Calculated properties

CH3 adsorbed on Ru(0001), with a full layer of H in fcc hollows, coverage 0.99 per nm², reacted: CH4 (with H from the surface, unbound) by RPBE (remark: not checked against measurements; other products may be lower) => reactive adsorption energy from the gas (negative if exothermic) -2.02 eV
H2S adsorbed on bare β-Si3N4(0001), coverage 0.67 per nm², reacted: split into SH (on Si) and H (on N), 1 S-H bond opened by r²SCAN+rVV10 (remark: not checked against measurements; the surface is metastable, as it has a lower form; other products may be lower) => reactive adsorption energy from the gas (negative if exothermic) -3.35 eV
Si2Cl6 on unpassivated, bare W(110), coverage 0.88 per nm², reacted: split into SiCl (on W), SiCl2 (on W) and 3 × Cl (on W), 1 Si-Si and 3 Si-Cl bonds opened by rev-vdW-DF2 (remark: the same calculation in r2SCAN+rVV10 missed its lab check; other products may be lower) => reactive adsorption energy from the gas (negative if exothermic) -7.30 eV
Sn(NMe2)4 adsorbed on bare TiN(100), coverage 0.86 per nm², reacted: split into SnC6H18N3 (on Ti) and C2H6N (on Ti), 1 Sn-N bond opened by rev-vdW-DF2 (remark: the same calculation in r2SCAN+rVV10 missed its lab check; other products may be lower) => reactive adsorption energy from the gas (negative if exothermic) -4.19 eV
adsorbed CO2 on CH3-terminated amorphous SiO2, with 4.1 CH3 per nm² bonded to surface Si, coverage 0.69 per nm², reacted: C2H3O2 (with CH3 from the surface, on Si) by ωB97M-V//r²SCAN+rVV10 (remark: not checked against measurements; one small patch, and a learned potential made the glass; other products may be lower) => reactive adsorption energy from the gas (negative if exothermic) -0.85 eV
CoCp2 adsorbed on bare Pt(111), coverage 0.94 per nm², reacted: split into CoC10H9 (on Pt) and H (on Pt), 1 C-H bond opened by r²SCAN+rVV10 (remark: this method missed its lab check; other products may be lower) => reactive adsorption energy from the gas (negative if exothermic) -2.82 eV
Si(100)-(2×1) with one OH and one H on each dimer (OH all on the same side of the row) and adsorbed SnCl4, coverage 0.85 per nm², reacted: split into SnCl3 (on Si) and Cl (on Si), 1 Sn-Cl bond opened by HSE06-D3//r²SCAN+rVV10 (remark: not checked against measurements; other products may be lower) => reactive adsorption energy from the gas (negative if exothermic) -1.68 eV
acetylacetone (enol) adsorbed on bare rutile TiO2(110), coverage 0.87 per nm², reacted: split into C5H7O2 (on Ti) and H (on O), 1 O-H bond opened by rev-vdW-DF2//r²SCAN+rVV10 (remark: depends on the slab's thickness; other products may be lower) => reactive adsorption energy from the gas (negative if exothermic) -1.89 eV
amorphous Al2O3 bearing 7.2 OH per nm², with adsorbed ClF3, coverage 0.90 per nm², reacted: split into OFCl (with O from the surface, unbound) and 2 × F (on Al), 2 Cl-F bonds opened by r²SCAN+rVV10 (remark: not checked against measurements; one small patch, and a learned potential made the glass; the surface is metastable, as it has a lower form; other products may be lower) => reactive adsorption energy from the gas (negative if exothermic) -2.61 eV
HfCp(NMe2)3 adsorbed on bare AlN(10-10), coverage 0.59 per nm², reacted: split into HfC9H17N2 (on Al and N) and C2H6N (on Al), 1 Hf-N bond opened by rev-vdW-DF2//r²SCAN+rVV10 (remark: not checked against measurements; other products may be lower) => reactive adsorption energy from the gas (negative if exothermic) -4.51 eV
SiCl4 on unpassivated, bare Cu(111), coverage 1.14 per nm², reacted: split into SiCl3 (on Cu) and Cl (on Cu), 1 Si-Cl bond opened by vdW-DF2 (remark: the same calculation in r2SCAN+rVV10 missed its lab check; other products may be lower) => reactive adsorption energy from the gas (negative if exothermic) -0.62 eV
InCl3 on unpassivated, bare Co(0001), coverage 1.19 per nm², reacted: split into In (on Co) and 3 × Cl (on Co), 3 In-Cl bonds opened by vdW-DF2 (remark: the same calculation in r2SCAN+rVV10 missed its lab check; counts from the monomer, though the vapour can be largely dimers; other products may be lower) => reactive adsorption energy from the gas (negative if exothermic) -3.04 eV
adsorption system of SiHCl3 on hydroxylated ZrO2(-111) (monoclinic phase), 4.5 bridging OH nm^-2, coverage 0.75 per nm², reacted: split into SiHCl2 (on O and Zr) and Cl (on Zr), 1 Si-Cl bond opened by HSE06-D3//r²SCAN+rVV10 (remark: not checked against measurements; other products may be lower) => reactive adsorption energy from the gas (negative if exothermic) -2.64 eV
GaMe3 adsorbed on hydroxylated wurtzite ZnO(0001), with 5.6 bridging OH per nm², coverage 0.92 per nm², reacted: split into GaC2H6 (on O) and CH3 (on Zn), 1 Ga-C bond opened by ωB97M-V//r²SCAN+rVV10 (remark: not checked against measurements; the slab has an unscreened polarization field; other products may be lower) => reactive adsorption energy from the gas (negative if exothermic) -2.13 eV
H2O2 adsorbed on bare Ir(111), coverage 0.98 per nm², reacted: split into OH2 (on Ir) and O (on Ir), 1 O-O and 1 O-H bonds opened and 1 O-H bond formed by vdW-DF2 (remark: the same calculation in r2SCAN+rVV10 missed its lab check; other products may be lower) => reactive adsorption energy from the gas (negative if exothermic) -3.01 eV
TiCl4 on fluorinated cubic bixbyite In2O3(111) at 10.1 F nm⁻², coverage 0.56 per nm², reacted: TiFCl4 (with F from the surface, on In and O) by rev-vdW-DF2//r²SCAN+rVV10 (remark: not checked against measurements; one of several forms of this termination; other products may be lower) => reactive adsorption energy from the gas (negative if exothermic) -1.53 eV
B2H6 adsorbate on a hydroxylated Y2O3(111) surface (bixbyite structure) with a bridging OH coverage of 3.1 per nm², coverage 0.52 per nm², reacted: split into BH4 (on Y) and BH2 (on O), 2 B-H bonds opened by ωB97M-V//r²SCAN+rVV10 (remark: not checked against measurements; other products may be lower) => reactive adsorption energy from the gas (negative if exothermic) -2.65 eV
HCl adsorbed on bare rutile GeO2(110), coverage 0.93 per nm², reacted: split into Cl (on Ge) and H (on O), 1 Cl-H bond opened by r²SCAN+rVV10 (remark: not checked against measurements; depends on the slab's thickness) => reactive adsorption energy from the gas (negative if exothermic) -1.85 eV
SiH3Cl adsorbed on bare CoSi2(111), ending in a Si-Co-Si trilayer, coverage 0.91 per nm², reacted: split into SiH3 (on Co and Si) and Cl (on Co and Si), 1 Si-Cl bond opened by rev-vdW-DF2 (remark: not checked against measurements; other products may be lower) => reactive adsorption energy from the gas (negative if exothermic) -1.13 eV
acetic acid adsorbed on bare rutile SnO2(110), coverage 0.78 per nm², reacted: split into C2H3O2 (on Sn) and H (on O), 1 O-H bond opened by RPBE-D3//r²SCAN+rVV10 (remark: depends on the slab's thickness; other products may be lower) => reactive adsorption energy from the gas (negative if exothermic) -2.34 eV
SiH4 adsorbed on the clean IrO2(110) surface, coverage 0.83 per nm², reacted: split into SiH2 (on Ir and O), H (on O) and H (on Ir), 2 Si-H bonds opened by vdW-DF2 (remark: the same calculation in r2SCAN+rVV10 missed its lab check; the thin slab distorts; other products may be lower) => reactive adsorption energy from the gas (negative if exothermic) -3.69 eV
SiCl4 adsorbed on hydroxylated hexagonal La2O3(0001) with 10.0 OH per nm², coverage 0.83 per nm², reacted: split into SiCl3 (on O) and Cl (on La), 1 Si-Cl bond opened by r²SCAN+rVV10 (remark: not checked against measurements; one of several forms of this termination; the surface is metastable, as it has a lower form; other products may be lower) => reactive adsorption energy from the gas (negative if exothermic) -3.16 eV
GaEt3 adsorbed on Mo(110), with half a layer of O in threefold hollows (2×1), coverage 0.89 per nm², reacted: split into GaC4H10 (on O) and C2H5 (on Mo), 1 Ga-C bond opened by r²SCAN+rVV10 (remark: not checked against measurements; other products may be lower) => reactive adsorption energy from the gas (negative if exothermic) -2.08 eV
SiCl4 adsorbed on the clean InAs(110) surface, coverage 0.64 per nm², reacted: split into SiCl3 (on As) and Cl (on In), 1 Si-Cl bond opened by r²SCAN+rVV10 (remark: this method missed its lab check; other products may be lower) => reactive adsorption energy from the gas (negative if exothermic) -1.22 eV